Relaxed structures from a DFT study of the step O-H* + HfCl4 → O-HfCl3* + HCl on hydroxylated wurtzite ZnO(0001), with 5.6 bridging OH per nm²

They can include metastable forms, forms that only their symmetry keeps from distorting, and reference structures, such as a clean host or a free molecule. Many lattices were held, and may come from another functional. Learned potentials proposed many of the starting structures, and made any amorphous part.

A slab (3 Cl, 11 H, 1 Hf, 54 O and 48 Zn atoms), relaxed in r2SCAN+rVV10 with the first 54 atoms held:
117
Lattice="11.174 0 0 -5.587 9.677 0 0 0 25" pbc="T T F"
H 0.863 1.576 4.75
H 6.45 1.576 4.75
H 0.863 4.802 4.75
H 6.45 4.801 4.75
H 0.863 8.027 4.75
H 6.45 8.027 4.75
O 0.86 1.577 5.714
O 6.447 1.577 5.714
O 3.672 3.197 5.747
O 9.259 3.197 5.747
O 0.86 4.803 5.714
O 6.447 4.803 5.714
O -1.915 6.423 5.747
O 3.672 6.423 5.747
O 0.86 8.028 5.714
O 6.447 8.029 5.714
O -1.915 9.648 5.747
O 3.672 9.649 5.747
Zn 4.475 1.585 6.342
Zn 10.062 1.585 6.342
Zn -1.112 4.81 6.342
Zn 4.475 4.81 6.342
Zn -1.112 8.036 6.342
Zn 4.475 8.036 6.342
Zn 1.898 3.19 6.375
Zn 7.486 3.19 6.375
Zn -3.689 6.416 6.375
Zn 1.899 6.416 6.375
Zn -3.689 9.642 6.375
Zn 1.898 9.642 6.375
O 4.606 1.587 8.336
O 10.193 1.587 8.336
O 1.751 3.179 8.309
O 7.339 3.179 8.309
O -0.981 4.812 8.336
O 4.606 4.812 8.336
O 1.752 6.405 8.309
O 7.339 6.405 8.309
O -0.981 8.038 8.336
O 4.606 8.038 8.336
O -3.836 9.63 8.309
O 1.751 9.63 8.309
Zn 3.638 3.2 8.916
Zn 9.225 3.2 8.916
Zn -1.949 6.425 8.916
Zn 3.638 6.425 8.916
Zn -1.949 9.651 8.916
Zn 3.638 9.651 8.916
Zn 0.864 1.565 9.022
Zn 6.451 1.565 9.022
Zn 0.864 4.791 9.022
Zn 6.451 4.79 9.022
Zn 0.864 8.016 9.022
Zn 6.451 8.016 9.022
O 3.6 3.167 10.88
O 9.173 3.242 10.903
O 3.611 6.391 10.89
O -1.976 6.479 10.886
O -1.969 9.666 10.91
O 3.607 9.655 10.875
O 0.83 1.558 10.951
O 6.472 1.617 10.992
O 0.847 4.792 10.975
O 6.453 4.818 10.99
O 0.889 8.016 10.994
O 6.427 8.044 10.954
Zn 10.114 1.607 11.486
Zn 4.543 4.771 11.5
Zn -1.054 4.859 11.496
Zn 4.536 8.031 11.486
Zn -1.012 8.065 11.549
Zn 4.572 1.596 11.555
Zn 1.769 3.153 11.611
Zn 7.37 6.459 11.627
Zn -3.82 9.643 11.644
Zn 1.795 9.661 11.632
Zn 7.374 3.227 11.711
Zn 1.801 6.38 11.651
O 10.041 1.66 13.417
O 4.446 7.991 13.415
O 4.647 1.583 13.509
O 4.52 4.662 13.453
O -1.085 4.98 13.454
O -0.948 8.103 13.512
O 1.727 3.072 13.554
O 7.353 6.543 13.586
O -3.86 9.634 13.602
O 1.834 9.668 13.61
O 1.812 6.253 13.663
O 7.375 3.32 13.772
Zn 3.603 0.004 14.098
Zn 0.74 4.661 14.15
Zn 3.721 6.329 14.139
Zn 3.717 9.666 14.129
Zn 6.452 1.602 14.238
Zn 3.592 3.115 14.22
Zn -1.856 3.307 14.161
Zn 6.327 4.969 14.174
Zn -1.958 6.567 14.163
Zn 0.936 7.976 14.165
Zn 0.665 1.545 14.306
Zn 6.23 8.069 14.337
O 5.353 6.334 15.424
O 5.31 9.672 15.433
O -0.233 3.351 15.45
O 3.797 0.233 16.046
O 3.492 2.697 16.088
O 0.919 7.911 16.059
H 3.65 1.279 16.169
H 10.793 0.009 16.39
H -0.36 3.539 16.387
H 5.299 6.231 16.38
Cl -2.006 6.855 16.51
Cl 6.62 1.34 16.578
H 2.722 3.028 16.557
Hf -0.375 8.861 16.987
Cl -0.223 8.737 19.332

A slab (3 Cl, 11 H, 1 Hf, 54 O and 48 Zn atoms), relaxed in rev-vdW-DF2 with the first 54 atoms held:
117
Lattice="11.174 0 0 -5.587 9.677 0 0 0 25" pbc="T T F"
H 0.863 1.576 4.75
H 6.45 1.576 4.75
H 0.863 4.802 4.75
H 6.45 4.801 4.75
H 0.863 8.027 4.75
H 6.45 8.027 4.75
O 0.86 1.577 5.714
O 6.447 1.577 5.714
O 3.672 3.197 5.747
O 9.259 3.197 5.747
O 0.86 4.803 5.714
O 6.447 4.803 5.714
O -1.915 6.423 5.747
O 3.672 6.423 5.747
O 0.86 8.028 5.714
O 6.447 8.029 5.714
O -1.915 9.648 5.747
O 3.672 9.649 5.747
Zn 4.475 1.585 6.342
Zn 10.062 1.585 6.342
Zn -1.112 4.81 6.342
Zn 4.475 4.81 6.342
Zn -1.112 8.036 6.342
Zn 4.475 8.036 6.342
Zn 1.898 3.19 6.375
Zn 7.486 3.19 6.375
Zn -3.689 6.416 6.375
Zn 1.899 6.416 6.375
Zn -3.689 9.642 6.375
Zn 1.898 9.642 6.375
O 4.606 1.587 8.336
O 10.193 1.587 8.336
O 1.751 3.179 8.309
O 7.339 3.179 8.309
O -0.981 4.812 8.336
O 4.606 4.812 8.336
O 1.752 6.405 8.309
O 7.339 6.405 8.309
O -0.981 8.038 8.336
O 4.606 8.038 8.336
O -3.836 9.63 8.309
O 1.751 9.63 8.309
Zn 3.638 3.2 8.916
Zn 9.225 3.2 8.916
Zn -1.949 6.425 8.916
Zn 3.638 6.425 8.916
Zn -1.949 9.651 8.916
Zn 3.638 9.651 8.916
Zn 0.864 1.565 9.022
Zn 6.451 1.565 9.022
Zn 0.864 4.791 9.022
Zn 6.451 4.79 9.022
Zn 0.864 8.016 9.022
Zn 6.451 8.016 9.022
O 3.615 3.155 10.902
O 9.183 3.228 10.925
O 3.616 6.382 10.91
O -1.969 6.462 10.906
O 3.619 9.644 10.895
O -1.959 9.654 10.929
O 0.846 1.548 10.969
O 6.48 1.601 11.011
O 0.856 4.779 10.993
O 6.46 4.806 11.009
O 0.891 8.004 11.01
O 6.44 8.037 10.971
Zn 10.131 1.596 11.532
Zn 4.547 8.018 11.53
Zn 4.581 1.578 11.607
Zn -1.045 4.846 11.55
Zn 4.55 4.762 11.552
Zn -1.011 8.051 11.593
Zn 1.785 3.142 11.656
Zn 1.803 6.369 11.695
Zn 7.376 6.449 11.668
Zn -3.805 9.633 11.694
Zn 1.806 9.643 11.671
Zn 7.381 3.213 11.751
O 10.066 1.643 13.479
O 4.536 4.657 13.514
O -1.073 4.96 13.52
O 4.479 7.977 13.475
O 4.66 1.569 13.579
O 1.743 3.067 13.618
O 7.365 6.52 13.646
O -0.944 8.081 13.575
O 1.824 6.251 13.726
O -3.834 9.62 13.666
O 1.845 9.647 13.669
O 7.385 3.291 13.84
Zn -1.848 3.286 14.249
Zn 0.755 4.66 14.242
Zn 3.733 6.325 14.223
Zn 3.729 9.646 14.203
Zn -1.959 9.663 14.207
Zn 6.465 1.574 14.34
Zn 3.611 3.114 14.305
Zn 6.346 4.94 14.266
Zn -1.95 6.543 14.261
Zn 0.935 7.966 14.256
Zn 0.688 1.53 14.379
Zn 6.263 8.054 14.414
O 5.368 6.304 15.524
O 5.329 9.655 15.522
O -0.225 3.355 15.554
O 3.816 0.222 16.166
O 3.531 2.701 16.192
O 0.935 7.882 16.161
H 3.672 1.287 16.285
H -0.362 3.558 16.497
H 5.306 6.193 16.489
H 5.225 9.671 16.49
Cl -1.994 6.828 16.625
Cl 6.654 1.315 16.692
H 2.75 3.039 16.662
Hf -0.356 8.835 17.11
Cl -0.176 8.704 19.461

A slab (3 Cl, 11 H, 1 Hf, 54 O and 48 Zn atoms), relaxed in PBEsol with the first 54 atoms held:
117
Lattice="11.174 0 0 -5.587 9.677 0 0 0 25" pbc="T T F"
H 0.863 1.576 4.75
H 6.45 1.576 4.75
H 0.863 4.802 4.75
H 6.45 4.801 4.75
H 0.863 8.027 4.75
H 6.45 8.027 4.75
O 0.86 1.577 5.714
O 6.447 1.577 5.714
O 3.672 3.197 5.747
O 9.259 3.197 5.747
O 0.86 4.803 5.714
O 6.447 4.803 5.714
O -1.915 6.423 5.747
O 3.672 6.423 5.747
O 0.86 8.028 5.714
O 6.447 8.029 5.714
O -1.915 9.648 5.747
O 3.672 9.649 5.747
Zn 4.475 1.585 6.342
Zn 10.062 1.585 6.342
Zn -1.112 4.81 6.342
Zn 4.475 4.81 6.342
Zn -1.112 8.036 6.342
Zn 4.475 8.036 6.342
Zn 1.898 3.19 6.375
Zn 7.486 3.19 6.375
Zn -3.689 6.416 6.375
Zn 1.899 6.416 6.375
Zn -3.689 9.642 6.375
Zn 1.898 9.642 6.375
O 4.606 1.587 8.336
O 10.193 1.587 8.336
O 1.751 3.179 8.309
O 7.339 3.179 8.309
O -0.981 4.812 8.336
O 4.606 4.812 8.336
O 1.752 6.405 8.309
O 7.339 6.405 8.309
O -0.981 8.038 8.336
O 4.606 8.038 8.336
O -3.836 9.63 8.309
O 1.751 9.63 8.309
Zn 3.638 3.2 8.916
Zn 9.225 3.2 8.916
Zn -1.949 6.425 8.916
Zn 3.638 6.425 8.916
Zn -1.949 9.651 8.916
Zn 3.638 9.651 8.916
Zn 0.864 1.565 9.022
Zn 6.451 1.565 9.022
Zn 0.864 4.791 9.022
Zn 6.451 4.79 9.022
Zn 0.864 8.016 9.022
Zn 6.451 8.016 9.022
O 3.613 3.151 10.889
O 9.18 3.235 10.906
O 3.611 6.377 10.895
O -1.97 6.468 10.883
O 3.616 9.645 10.877
O -1.957 9.654 10.905
O 0.843 1.545 10.954
O 6.486 1.603 10.992
O 0.854 4.782 10.979
O 6.458 4.806 10.994
O 0.895 8.003 10.993
O 6.438 8.036 10.953
Zn 10.124 1.601 11.479
Zn 4.551 4.76 11.509
Zn -1.05 4.854 11.508
Zn 4.544 8.017 11.478
Zn 4.589 1.57 11.559
Zn 1.778 3.143 11.609
Zn 7.38 6.45 11.627
Zn -1.009 8.052 11.553
Zn 1.803 9.643 11.639
Zn 7.381 3.214 11.726
Zn 1.799 6.372 11.673
Zn -3.798 9.629 11.651
O 10.052 1.654 13.415
O 4.468 7.978 13.408
O 4.672 1.562 13.516
O 4.53 4.649 13.466
O -1.084 4.98 13.46
O -0.943 8.083 13.509
O 1.731 3.061 13.567
O 7.37 6.527 13.588
O -3.826 9.615 13.603
O 1.847 9.652 13.617
O 1.821 6.248 13.687
O 7.384 3.299 13.785
Zn 3.735 6.326 14.136
Zn 3.728 9.649 14.112
Zn 3.607 3.085 14.159
Zn -1.843 3.302 14.16
Zn 0.739 4.661 14.159
Zn 6.348 4.954 14.173
Zn -1.949 6.563 14.206
Zn 0.928 7.973 14.201
Zn -1.952 9.653 14.161
Zn 0.674 1.507 14.264
Zn 6.472 1.573 14.284
Zn 6.253 8.054 14.326
O 5.367 6.319 15.414
O 5.328 9.659 15.406
O -0.23 3.378 15.462
O 3.798 0.261 16.066
O 3.45 2.668 16.083
O 0.89 7.951 16.079
H 3.602 1.527 16.158
H 10.815 0.011 16.373
H -0.403 3.633 16.386
H 5.317 6.223 16.381
H 2.578 2.882 16.457
Cl -2 6.84 16.525
Cl 6.613 1.369 16.6
Hf -0.425 8.901 17.006
Cl -0.335 8.815 19.362
